First-principles data

- I elimination from adsorbed cyclo[CH(SiI)CHCHCHCH] to cyclo[CH(Si)CHCHCHCH]* and I* on the ZrSi2(021) surface terminated by Si (axes c < a < b): RPBE//rev-vdW-DF2 (remark: not checked against measurements) energy change of the surface reaction, each species adsorbed on its own -1.08 eV
- zincblende indium(III) phosphide, complex formed by magnesium replacing indium and a vacancy on the phosphorus sublattice, charge state +1, total spin 1/2, approximate point group C3v: hybrid DFT (HSE06) (remark: this charge is never the stable one) total indium spin population 0.67 electrons, total magnesium spin population 0.05 electrons, total phosphorus spin population 0.28 electrons
- clean W(110) surface, band of the antisymmetric Mo-Cl stretch of Cl bonded to Mo and W (one mode per cell) at the reacting site after the step MoCl5 → MoCl4* + Cl*, 1.1 nm² supercell: DFT (PBEsol) (remark: such values missed their lab check in r2SCAN+rVV10; the product may have lower forms) harmonic vibrational wavenumber ν̃ 312 cm^-1
- TaN (tantalum mononitride) (P-62m, no. 189), sulfur interstitial, most stable configuration, S chemical potential from H2S (reactant) and H2 (product): r2SCAN+rVV10 on rescaled r2SCAN geometries (remark: not checked against measurements; the small cell strains the interstitial, raising its energy) dissolution energy neglecting zero-point vibrations 4.51 eV, energy of dissolution (r2SCAN ZPVE included) 4.46 eV
- clean Ir(111) surface, band of the antisymmetric Co-C stretch of CH bonded to two C and Co (2 modes per cell) at the reacting site after the step CoCp(CO)2 → Co(C5H5)(CO)* + CO*, 1.0 nm² supercell: rev-vdW-DF2 (remark: such values missed their lab check in r2SCAN+rVV10; the product may have lower forms) intensity-weighted band centre (harmonic) 347 cm^-1
- a-Si3N4 with NH2 and NH surface densities of 4.3 and 4.3 nm⁻², band of the antisymmetric N-H stretch of weakly hydrogen-bonded NH2 bonded to Si (mixed with the symmetric N-H stretch of hydrogen-bonded NH2 bonded to Si; one mode per cell) at the reacting site before the step N-H* + HfCl4 → N-HfCl3* + HCl, 1.2 nm² supercell: r2SCAN+rVV10 (remark: such values missed their lab check in r2SCAN+rVV10; one small patch, and a learned potential made the glass; rough for a hydrogen-bonded group) Morse-corrected vibrational frequency 3354 cm^-1
- bare CoSi2(111), ending in a Si-Co-Si trilayer, ordered monolayer of the amine C8H19N (R-NH2 → RNH2*, R = octyl), 4.1 molecules/nm², 2 per cell: r2SCAN+rVV10 on rev-vdW-DF2 geometries (remark: not checked against measurements; not every molecule is bonded to the surface) reaction energy per molecule relative to the uncoated surface and gas-phase molecules (negative = favorable) -1.44 eV
- GaN (gallium(III) nitride) (P6_3mc, no. 186), Ni_i at a perfect screw dislocation on the basal plane, Burgers vector 1/3⟨11-20⟩, line along ⟨11-20⟩, core structure: shuffle set, in the middle of a six-membered ring, one defect per 12.7 Å of line: DFT (r2SCAN) (remark: not checked against measurements) Fermi level above the bulk VBM at which the defect at the core changes between charge states +2 and +1 0.50 eV, Fermi level above the bulk VBM at which the defect at the core changes between charge states +1 and 0 1.32 eV, Fermi level above the bulk VBM at which the defect in the bulk changes between charge states +2 and +1 0.74 eV, Fermi level above the bulk VBM at which the defect in the bulk changes between charge states +1 and 0 1.49 eV
- diamond cubic silicon (Fd-3m, no. 227), complex formed by substitutional gallium and a chromium interstitial, μ_tot(q = +1) = 4 μB, μ_tot(q = 0) = 5 μB: DFT (r2SCAN) (remark: such values missed their lab check) reorganisation energy λ for q = +1, starting at the q = 0 equilibrium geometry 0.05 eV, electron–phonon coupling strength (Huang–Rhys factor) in charge state +1, from the geometry of charge state 0 2.4, effective phonon energy at charge +1, +1/0 configuration coordinate 20 meV, reorganisation energy λ for q = 0, starting at the q = +1 equilibrium geometry 0.06 eV, electron–phonon coupling strength (Huang–Rhys factor) in charge state 0, from the geometry of charge state +1 2.6, effective phonon energy at charge 0, +1/0 configuration coordinate 21 meV
- the second transition state in the aqueous cleavage of the Si-N bond of SiF3-N(CH3)2 (a cluster model of SiCN) by water (helped by H3PO4), 3 further explicit waters, etchant at 1 mol/L, associative path; at this point: Si-O forms: ωB97M-V/SMD//B3LYP-D4 Wiberg bond order (WBO) of the silicon–nitrogen bond to the leaving group 0.47, intrinsic atomic orbital partial charge on the central silicon atom 1.99 e, intrinsic atomic orbital (IAO) charge of the departing nitrogen -0.49 e, Wiberg bond order of the Si–O bond being formed 0.05
- gaseous MnCpF, name: (cyclopentadienyl)fluoromanganese: G0W0@ωB97X-D3(BJ)//ωB97X-D3(BJ) (remark: not checked against measurements) binding energy of occupied level 1, counted from the highest, with levels of like energy grouped 8.5 eV, binding energy of occupied level 2, counted from the highest, with levels of like energy grouped 9.4 eV, binding energy of occupied level 3, counted from the highest, with levels of like energy grouped 10.8 eV, binding energy of occupied level 4, counted from the highest, with levels of like energy grouped 11.8 eV, binding energy of occupied level 5, counted from the highest, with levels of like energy grouped 12.5 eV, binding energy of occupied level 6, counted from the highest, with levels of like energy grouped 12.8 eV
- V_O with 2 Al replacing 2 adjacent Hf near the a-HfO2/a-SiO2 interface, at a depth of 1.2 Å in amorphous HfO2 from interface 1: TASK (remark: one site in one model; a metastable level in HSE06; the glass itself may hold the carrier; a nearby site is lower; a lower state of another sort isn't counted; includes a wider rearrangement of the stack; the same calculation in HSE06 missed its lab check) (-1/-2) charge transition level above the VBM of amorphous HfO2 4.49 eV
- amorphous In-Ga oxide (In:Ga = 1:1), O atom (bonded to 3 In; 3.27 Å from the defect) at an O vacancy (charge 0; the missing O was bonded to 3 In and 1 Ga; nearest metals Ga at 1.6 Å, In at 2.1 Å, In at 2.6 Å, In at 2.6 Å and Ga at 3.6 Å): HSE06 on r2SCAN geometries (remark: such values missed their lab check; a learned potential made the glass) C_Q(¹⁷O) 4.55 MHz
- near-interface V_Si in the HfO2/SiO2/Si(110) gate stack, interface 1: upper (110) face of Si next to SiO2, distance into Si: 2.8 Å, site coordination: 4 Si: DFT (r2SCAN) (remark: one site in one model; one charge is only metastable; includes a wider rearrangement of the stack; the same calculation in HSE06 missed its lab check) thermodynamic transition level ε(+1/0) relative to the Si valence band maximum -0.49 eV
- pristine α-Al2O3(0001), N atom (bonded to 2 C and Ta, and to Al of the surface; one of 2 alike) of intact adsorbed Ta(NtBu)(NEt2)3, areal coverage of 0.73 per square nanometer: PBEsol ΔSCF on r2SCAN+rVV10 geometries (remark: its lab check passed, but had no case like this; partly dissociated, with a bond stretched by over 18%) N 1s core-level binding energy (CLBE, from the surface's pre-adsorption vacuum level, aligned to one measured peak) 403.27 eV
- non-crystalline InGaZnO4 carrying 6.9 OH per nm² of surface, surface Ga atom (bonded to 3 O, and to N of the adsorbate; 1.0 Å below the adsorbate-free surface's top heavy atom) beside the adsorbed product of the step O-Ta(NMe2)4* + H2O → O-Ta(NMe2)3(OH)* + HNMe2 (earlier: Ta(NMe2)5 binds at O-H and loses NMe2 as HNMe2), areal coverage of 0.86 per square nanometer: r2SCAN ΔSCF on r2SCAN+rVV10 geometries (remark: its lab check passed, but had no case like this; one small patch, and a learned potential made the glass; the surface is metastable, as it has a lower form; the product may have lower forms) Ga 2p3/2 binding energy shift relative to the substrate peak 0.21 eV, Ga 2p3/2 XPS shift due to initial-state effects, measured from the substrate's own peak 0.03 eV, final-state (screening) contribution to the Ga 2p3/2 binding energy shift from the substrate line 0.18 eV